## SnSi<sub>5</sub> (P3m1, no. 156)
GGA-PBE results
volume per atom: 23 Å³ per atom